Calculated properties

| crystal | space group | case | theory | remark | result |
|---|---|---|---|---|---|
| gas-phase dissociation GaMe2Ph → GaMe2 + Ph | - | - | CCSD(T)//ωB97X-D3(BJ) | not checked against measurements | bond strength (BDE, 0 K) 3.84 eV |
| m-zirconium oxide | - | magnesium-nitrogen pair (Mg_Zr–N_O), lowest-energy structure taken separately for each charge | DD-r2SCAN | not checked against measurements | relaxation volume ΔV_rel of the 0 charge state 1.8 Å3 |
| rutile GeO2(110) fluorinated to 5.6 terminal F and 5.6 bridging F per nm² | - | etch step *GeF + HF(g) → *GeF-F + H (on 1 O) (HF splitting its H-F bond), 1.07 nm² supercell | HSE06-D3(BJ)//r2SCAN+rVV10 | other bonds change too; sensitive to the slab's thickness | computed energy gap Eg of the thin slab with its surface states at the transition state 3.92 eV |
| dissociation step *Al(CH3)F → *AlF + *CH3 on the (110) facet of RuAl terminated by both Al and Ru | - | - | rev-vdW-DF2 | this method puts whole depositions too far uphill | ΔE_rxn (species adsorbed separately) -0.24 eV |
| reaction Hf(N(CH3)2)3* → Hf(N(CH3)2)2* + N(CH3)2* on Si-terminated HfSi(210) (axes b < c < a) | - | - | r2SCAN+rVV10//rev-vdW-DF2 | this method puts whole depositions too far uphill | ΔE_rxn (species adsorbed separately) 0.99 eV |
| NH2/Ru(0001) (methylcyclopentadienyl precoverage 1.9 nm⁻²) | - | 1.59 nm² surface supercell | optB88-vdW//rev-vdW-DF2 | the same calculation in rev-vdW-DF2 missed its lab check on clean surfaces | E_form using NH3 gas and H2 gas as references -0.57 eV |
| non-crystalline In–Ga–Zn oxide with [In]:[Ga]:[Zn] = 10:1:1 | - | In atom (with a share of the trapped electrons; neighbours O at 2.19, 2.19, 2.20 and 2.24 Å; nearest metal In at 3.01 Å; 2.76 Å from the defect) at interstitial H (charge -1; as a hydroxyl; nearest metals Ga at 2.7 Å, Zn at 2.7 Å, In at 2.8 Å, In at 3.0 Å and In at 3.2 Å) | DFT-r2SCAN | not checked against measurements; a learned potential made the glass; it may ionize in a larger cell; metals trap two of the electrons, and in HSE06 such forms are almost never as stable as charge +1; includes a lasting rearrangement of the glass; without the cell's charged background, about 0.2 eV higher per unit of positive charge; with the core hole its sign may differ | initial-state In 1s core-level binding energy shift relative to the In average in the defect-free film 0.30 eV; In 1s binding energy shift in the initial-state approximation, relative to the same atom without the defect 0.06 eV |
| ferroelectric orthorhombic hafnium dioxide | - | magnesium-tantalum pair (Mg_Hf–Ta_Hf), lowest-energy structure taken separately for each charge | DFT-HSE06 | the supercell may bias an open shell's anisotropy; not checked against measurements | P_min (q = -2, EF at VBM), lowest principal value of the elastic dipole tensor Pij (P > 0 for expansion) -3.0 eV; intermediate principal component of the defect elastic dipole in charge state -2, Fermi energy at the valence-band maximum, positive for a defect that expands the host 3.2 eV; most positive principal value of the elastic dipole tensor for charge state -2, Fermi level pinned at the VBM (positive for an expansive defect) 6.3 eV |
| HfZrO4 | Pc | Mg on Hf's site next to W on Hf's site, polar orthorhombic phase, Hf and Zr in alternate (001) planes, charge +1, spin 1/2, about C1 symmetry, nucleus: W with 7 O at 1.77 to 2.27 Å, part of the defect, 3.77 Å from the atom with the most spin | DFT-HSE06 | transition-metal guests' couplings missed their lab check; the isotropic part lacks core polarization; in a test radical the isotropic part was over 25% off the all-electron value | anisotropic ¹⁸³W hyperfine coupling constant b (A∥ = a + 2b) -0.11 MHz |
| clean TiC(100) | - | ordered monolayer of the amine C12H27N (R-NH2 → RNH2*, R = dodecyl), coverage 3.57 molecules nm⁻², 1 per surface cell | rev-vdW-DF2 | - | number of gauche defects in the chains 0 per cell; mean molecule–substrate bond count 1 per molecule; N–Ti adsorption bond length (N of the molecule, Ti of the surface) 2.34 Å |
| hydroxylated α-Al2O3(0001), with 15.3 bridging OH per nm² | - | reaction O-H* + O-Ta(OH)4* → (O)2Ta(OH)3* + H2O (condensation; following O-H* + TaCl5 → O-TaCl4* + HCl and then O-TaCl4* + H2O → O-TaCl3(OH)* + HCl and then O-TaCl3(OH)* + H2O → O-TaCl2(OH)2* + HCl and then O-TaCl2(OH)2* + H2O → O-TaCl(OH)3* + HCl and then O-TaCl(OH)3* + H2O → O-Ta(OH)4* + HCl; the grafted Ta is bonded to one O and two OH of the surface), 1.37 nm² surface cell | r2SCAN+rVV10 | - | TS bond length of the new H-O bond 1.14 Å; TS bond length of the scissile O-H bond 1.29 Å; TS bond length of the scissile Ta-O bond 2.20 Å; TS imaginary frequency (lower bound) 467 cm^-1 |
| clean Rh(111) surface | - | Co atom (bonded to 3 C and Co, and to Rh of the surface) of intact adsorbed dicobalt hexacarbonyl tert-butylacetylene, surface concentration Γ = 1.01 nm⁻² | r2SCAN ΔSCF on r2SCAN+rVV10 geometries | not checked against measurements; partly dissociated, with a bond stretched by over 18%; at best metastable, as a reacted form is lower; less sure for a transition metal in a compound | core-level Co 2p3/2 binding-energy shift (relative to Co bonded to 5 C and Co in gaseous CCTBA, after adding the adsorbate-free surface's work function) -3.03 eV; initial-state part of the Co 2p3/2 shift (relative to Co bonded to 5 C and Co in gaseous CCTBA, after adding the adsorbate-free surface's work function) -0.79 eV; final-state (screening) part of the Co 2p3/2 shift (relative to Co bonded to 5 C and Co in gaseous CCTBA, after adding the adsorbate-free surface's work function) -2.24 eV |
| gaseous IrF3(OH) | - | name: trifluoro(hydroxo)iridium | binary-encounter-Bethe (BEB) theory on G0W0 levels//ωB97X-D3(BJ) | not checked against measurements | maximum total electron ionization cross section σ_max 10.6 Å²; electron energy at the peak of the ionisation cross section 104 eV |
| the aqueous cleavage of the Sn-O bond of Sn(OH)2F-OSn(OH)3 (a cluster model of SnO2) by H2O2 (keeping its O-O bond) | - | 3 further explicit waters, etchant at 1 mol/L, a path on which the metal first binds the new group | PBE0-D3(BJ)/SMD//B3LYP-D4 | this method missed its lab check; the change with temperature is unreliable; the metal has fewer neighbors than in many solids, so may react far more easily than its film; the metal may hold too few waters; ωB97M-V's barriers on metals are below measured ones; forms with a further bridge, which can be much lower, were left out | per-bond log10 TST rate (rate in s⁻¹) for 1 M etchant at T = 80 °C 6.2 |
| SiH2(NEt2)2 adsorbed on fluorinated bixbyite In2O3(111), with 3.4 bridging F per nm² | - | molecular adsorption, coverage 0.56 nm⁻² | RPBE-D3//r2SCAN+rVV10 | not checked against measurements; at best metastable, as a reacted form is lower in r2SCAN+rVV10; a bond of the surface opens | adsorption energy E_ads (negative = exothermic) -1.28 eV |
| PtSSe (Se-Pt-S from the bottom) on PtSe2 bilayer midway between AbC AcB and AbC BaC stacking | - | stacking listed bottom to top, anions in uppercase, layers strained to a common in-plane lattice constant | optB86b-vdW | not checked against measurements | ΔV (top vacuum − bottom vacuum) -696.6 mV |
| low quartz (silicon(IV) oxide) | - | hafnium-fluorine pair (Hf_Si–F_i), total magnetic moment 0 μB for q = +1 and 1 μB for q = 0, metastable configuration at q = 0 | DFT-HSE06 | it has rearranged away from the named sites; the same atoms are lower as another defect; such values missed their lab check | lattice relaxation energy in charge state 0, starting from the relaxed structure of charge state +1 6.71 eV |
| H3PO4-promoted aqueous hydrolysis of the B–O bond in the borosilicate glass model cluster B(OH)F–OSi(OH)3 | - | 3 additional explicit H₂O, etchant at 1 mol L⁻¹, associative reaction path | B3LYP-D4/C-PCM | this method missed its lab check; rough, as its top isn't a saddle | ΔG(lower → upper point) at T = 25 °C using the barrier-determining pair from ωB97M-V 49.9 kJ mol⁻¹ |
| A-type lanthanum(III) oxide | - | hafnium-oxygen pair (Hf_La–O_i), charge state +2, total spin 1/2, approximate point group C1 | PBEsol on HSE06 geometries | - | total spin-up minus spin-down population of the Hf atoms -0.01 electrons; total spin-up minus spin-down population of the La atoms 0.00 electrons; total spin-up minus spin-down population of the O atoms 1.01 electrons |
| amorphous Ga-Zn-O with Ga:Zn = 1:5 | - | O atom (neighbours Ga at 1.88 Å (which has 4 O), Zn at 1.94 Å (4 O), Zn at 2.00 Å (4 O), Zn at 2.01 Å (4 O)), defect-free quenched configuration #7, spectral broadening 1 eV, measured ZnO peak used as the energy calibration standard | r2SCAN with half a core hole | such values missed their lab check; a learned potential made the glass | O K-edge XANES onset energy at σ = 0.25 Mb 532.82 eV; E_centroid (O K-edge XAS, 528–548 eV) 539.07 eV; X-ray energy at which the O K-edge absorption has its only peak 538.3 eV |
| tantalum diboride (TaB2) | P6/mmm, hexagonal | cadmium at an interstitial site | RPBE on r2SCAN geometries | not checked against measurements; it pushes an atom of B off its site | E_sol(Cd) vs. bulk Cd 11.09 eV |
| reaction AlCl3* → AlCl2* + Cl* on Al/Co-terminated CoAl(110) precovered with 6.6 Cl per nm² | - | 0.91 nm² surface supercell | harmonic transition-state theory on r2SCAN+rVV10//rev-vdW-DF2 | the same calculation in rev-vdW-DF2 missed its lab check on clean surfaces' barriers; the energy of spin polarization is rev-vdW-DF2's; the layer rearranges into a higher form than its reference, and a lower one may exist; an adsorbed state may be short-lived; the saddle has no imaginary mode on a rigid slab; the slab's lower magnetic state isn't used; may be too fast, as any rise to the separated fragments isn't counted | log10 kf(200 °C) in s⁻¹ 4.4; log10 kf(300 °C) in s⁻¹ 5.8; log10 kf(400 °C) in s⁻¹ 6.7 |
| an O vacancy near the interface of amorphous HfO2 on amorphous InGaZn4O7 | - | 0.6 Å into the amorphous InGaZn4O7 from interface 1, total charge +1, reaction: H in the O vacancy → the vacancy + H on a nearby anion | DFT-HSE06 | one path at one site in one model; the vacancy has moved by the end; not checked against measurements | activation energy for the reverse reaction, Ea,r 0.13 eV; energy of the final state relative to the initial state 0.83 eV |
| Ge(111) with a monolayer of H (one on each outermost Ge atom) | - | etch step (*Ge)2GeF2 + HF(g) + H2O(g) → (*Ge)GeF3 + *GeH + H2O(g) (HF breaking the Ge-Ge back bond, with H2O as the proton's relay; once the site has reacted with 1 HF), 1.25 nm² supercell | HSE06-D3(BJ)//r2SCAN+rVV10 with a ωB97M-V cluster correction | r2SCAN+rVV10 missed its lab check on barriers; a lower path may exist | E(TS) − E(adsorbed reactants) 2.23 eV; energy of the transition state with respect to the infinitely separated reactants 1.34 eV; E(TS) − E(adsorbed products) 1.62 eV |
| a regular Si-O bond near the interface of HfSiO4 on Si(001) | - | 0.1 Å into the Si from interface 1, the upper (001) face of Si against HfSiO4, total charge 0, reaction: Si-O + HF → Si-F + H-O | DFT-HSE06 | one path at one site in one model; an end point may not be fully relaxed; more than one step, with one saddle converged; not checked against measurements | apparent activation energy relative to the separated neutral site and gas-phase HF 1.46 eV |
| wurtzite AlN | P63mc | Os on Al's site, net spin 1 μB at charge 0 and 2 μB at charge -1 | DD-r2SCAN | - | offset ΔQ of the potential energy curve minima for charge states 0 and -1 1.07 amu^½ Å; maximum atomic displacement between charge states 0 and -1 0.12 Å |
| metallic silver (Ag) | Fm-3m, cubic | pure shear stress on the (111) plane in the [-1-12] direction | RPBE | - | true shear stress at a shear strain of 1.4% 0.23 GPa; true shear stress at a shear strain of 3.5% 0.63 GPa; true shear stress at a shear strain of 7% 1.39 GPa; true shear stress at a shear strain of 10.5% 2.19 GPa |
| Si0.5Ge0.5(100)-(2×1), with one H on each dimer atom | - | etch step (*Ge)2(*GeH)Si(OH) + H2O(g) → (*Ge)2Si(OH)2 + *GeH2 (H2O breaking the Si-Ge dimer bond), at the Si that starts bonded to O at 1.66, Ge at 2.39, Ge at 2.39 and Ge at 2.46 Å, whose 2.46 Å bond breaks, 1.22 nm² cell | HSE06-D3(BJ)//r2SCAN+rVV10 with a ωB97M-V cluster correction | not checked against measurements; one random arrangement of the alloy | reactant adsorption energy (negative if bound) -0.48 eV |
| gaseous F2 | - | name: fluorine | binary-encounter-Bethe (BEB) theory on G0W0 levels//ωB97X-D3(BJ) | this method missed its lab check | maximum total electron ionization cross section σ_max 2.62 Å² |
| bare GaAs(110) | - | C atom (bonded to 3 H and Al; one of 2 alike) of intact adsorbed AlMe3, coverage 0.74 per nm² | r2SCAN+rVV10 | - | bond distance R(C–H) 1.09 Å; bond distance R(C–Al) 1.95 Å; height above the topmost non-hydrogen atom of the adsorbate-free surface 3.3 Å |
| substitutional B at a Si dangling-bond site with two C and one N back bonds near the nitrided SiO2/4H-SiC(11-20) interface | - | depth 0.7 Å in 4H-SiC, interface 2 | DFT-HSE06 | one site in one model; this method missed its lab check | Fermi contact term of the C-13 hyperfine interaction on the highest-spin-density atom, charge state +1 84.4 MHz |
| amorphous In-Ga-Zn oxide (In:Ga:Zn = 4:1:1) | - | O atom (bonded to 3 In; 2.78 Å from the defect) at an O vacancy holding one H (charge +1; as H on metal; the missing O was bonded to 4 In; nearest metals In at 2.1 Å, In at 2.3 Å, In at 2.5 Å, In at 2.6 Å and Ga at 3.3 Å) | DFT-r2SCAN | such values missed their lab check; a learned potential made the glass | ¹⁷O quadrupole coupling C_Q (eQV_zz/h) 5.71 MHz; η (EFG) 0.34 |